clean, atomically flat fcc Ir(310), single primitive cell in the surface plane, no lateral supercell by r2SCAN → relaxation of the top interlayer spacing (negative if it contracts) -11.6 %
gaseous RhOF, name: fluorooxorhodium by ωB97X-D3(BJ) → Hirshfeld charge on the Rh atom 0.72 e, Hirshfeld charge on the O atom -0.32 e, Hirshfeld charge on the F atom -0.40 e, Hirshfeld spin population on the Rh atom 1.09, Hirshfeld spin population on the O atom 0.79, Hirshfeld spin population on the F atom 0.13
a free-standing (100) film of 8 cation layers cut from rock salt (Fm-3m) MgO, 2×2 cell, with 1 × (O replaced by 2 F) on each face per 35 Å² cell by PBEsol on r2SCAN+rVV10 geometries (remark: not checked against measurements) → surface energy (mean of both faces, relative to the crystal and free HF and H2O at 0 K) 0.48 J/m², energy relative to the bulk rock salt (Fm-3m) phase and free HF and H2O at 0 K 66.3 meV per cation, energy change from the bare film (per O replaced by 2 F, taking up HF and giving off H2O, negative if favorable) -1.129 eV, magnitude of the difference between its faces' vacuum levels 0.00 eV
(2×1)-reconstructed Si0.5Ge0.5(100) surface with each dimer atom terminated by one hydrogen atom, etch step (*Ge)SiH3 → *GeH + SiH2(g) (SiH2 leaving; once the site has reacted with 2 H2), Si site with initial bond lengths Si–H 1.48, 1.48, 1.49 Å and Si–Ge 2.39 Å, 1.48 and 2.39 Å bonds cleaved, 1.22 nm² cell by HSE06-D3(BJ)//r2SCAN+rVV10 (remark: its k-points omit Γ, so the gap may be too wide; may include the relief of strain in an etched pit; one random arrangement of the alloy) → calculated gap of the thin slab with its surface states (after the step, with any gaseous product gone) 2.21 eV, highest occupied level of the slab (after the step, with any gaseous product gone, relative to vacuum) -5.30 eV, lowest unoccupied level of the slab (after the step, with any gaseous product gone, relative to vacuum) -3.09 eV
the gas-phase dissociation GeH2(OMe) → GeH2 + OCH3 by ωB97M-V//ωB97X-D3(BJ) (remark: not checked against measurements) → bond dissociation energy at 0 K 2.51 eV
amorphous phase of In-Ga-Zn-O with 2:1:2 cation stoichiometry, O atom (bonded to 3 In and 1 Zn; 2.69 Å from the defect) at an O vacancy holding one H (charge -1; as H on metal; the missing O was bonded to 1 In, 1 Ga and 1 Zn; nearest metals Ga at 1.9 Å, Zn at 1.9 Å, In at 2.2 Å, In at 3.5 Å and Ga at 3.5 Å) by r2SCAN (remark: not checked against measurements; a learned potential made the glass; it may ionize in a larger cell; metals trap two of the electrons, and in HSE06 such forms are almost never as stable as charge +1; without the cell's charged background, about 0.2 eV higher per unit of positive charge; with the core hole its sign may differ) → initial-state O 1s binding-energy shift (relative to its element's mean in the defect-free film) 0.07 eV, initial-state O 1s binding-energy shift (relative to the same atom without the defect) 0.01 eV
β-Si3N4 (P63/m), interstitial Ta, charge +2, spin 3/2, about S6 symmetry, nucleus: Si with 4 N at 1.72 to 1.79 Å, 3.47 Å from the atom with the most spin, mean of 6 alike by PBEsol on HSE06 geometries (remark: the isotropic part lacks core polarization) → isotropic ²⁹Si hyperfine coupling a -9.53 MHz, axial ²⁹Si hyperfine coupling b (A∥ = a + 2b) -0.48 MHz
diamond cubic Si (Fd-3m), Sb on Si's site next to a vacancy of Si, net spin 1 μB at charge 0 and 0 μB at charge -1, in a metastable form at charge 0 by HISS (remark: the spin is unsure; may be a broken-symmetry spin state; it has rearranged away from the named sites; this method missed its lab check) → transition level above valence band (0/-1) 1.22 eV, transition level below conduction band (0/-1) 0.19 eV
an isolated pair of neutral Ti and Mn atoms, lowest electronic state found, relative to the separate atoms by scalar-relativistic r2SCAN (remark: not checked against measurements; r2SCAN's free Ti atom has a configuration that isn't the lowest in CCSD(T)) → interaction energy (0.8 Å apart) 153.0 eV, interaction energy (0.9 Å apart) 86.64 eV, interaction energy (1 Å apart) 49.20 eV, interaction energy (1.1 Å apart) 26.85 eV, interaction energy (1.2 Å apart) 13.46 eV, interaction energy (1.3 Å apart) 5.829 eV
alpha-quartz O2Si, Al_{Si}, most favourable atomic arrangement for each defect charge by HSE06 (remark: the supercell may bias an open shell's anisotropy; not checked against measurements) → lowest principal value of the elastic dipole (positive if it expands the crystal) (charge 0) 0.3 eV, middle principal value of the elastic dipole (positive if it expands the crystal) (charge 0) 1.7 eV, highest principal value of the elastic dipole (positive if it expands the crystal) (charge 0) 3.6 eV
HF + SiF3(OSiF3) → SiF4 + SiF3(OH) (in water), non-ionized species at 1 mol·L⁻¹ in pure water, solvent not modeled explicitly by LC-ωPBE-D3(BJ)/SMD//B3LYP-D4 (remark: checked against only a few measurements; the continuum hydrates HF too weakly) → Gibbs energy of reaction at 25 °C -23.5 kJ/mol
gas-phase dissociative ionization e⁻ + Se(iPr)Cl → Se(iPr)⁺ + Cl + 2 e⁻ by CCSD(T)//ωB97X-D3(BJ) (remark: not checked against measurements) → thermochemical threshold energy at 0 K 11.23 eV
amorphous phase of In-Ga-Zn-O with 4:1:1 cation stoichiometry, O atom (neighbours Ga at 1.85 Å (which has 4 O), In at 2.16 Å (6 O), In at 2.16 Å (5 O); 2.09 Å from the defect) at an O vacancy (charge +2; the missing O was bonded to 2 In and 1 Ga; nearest metals In at 2.1 Å, In at 2.2 Å, Ga at 2.2 Å, In at 3.2 Å and In at 3.9 Å) by HSE06 ΔSCF on r2SCAN geometries (remark: not checked against measurements; a learned potential made the glass; without the cell's charged background, about 0.2 eV higher per unit of positive charge) → core-level O 1s binding-energy shift (relative to its element's mean in the defect-free film) 0.59 eV
gas-phase reaction B(NMe2)(OiPr)2 → B(NMe2)(OiPr) + OiPr by a collision-limit estimate on CCSD(T)//PBE0-D3(BJ) (remark: not checked against measurements) → log10 of an upper bound on the high-pressure rate constant in s⁻¹ (200 °C) -38.5, log10 of an upper bound on the high-pressure rate constant in s⁻¹ (300 °C) -28.1, log10 of an upper bound on the high-pressure rate constant in s⁻¹ (400 °C) -20.7
tetragonal (P42/nmc) phase of Hf0.5Zr0.5O2 doped with Pb on 6.25% of cation sites, with 3.12% of the O sites vacant for charge compensation, σ = 0, single SQS configuration, Hf15Zr15Pb2O62 by LDA (remark: the same calculation in r2SCAN+rVV10 missed its lab check; the tetragonal cell is distorted, and is tetragonal only on average) → energy relative to the polar Pca21 phase 1.0 meV per formula unit
an isolated pair of neutral S and Kr atoms, lowest electronic state found, head-on collision, by centre-of-mass energy by scalar-relativistic CCSD(T) (remark: not checked against measurements) → distance of closest approach (at 1000 eV) 0.525 Å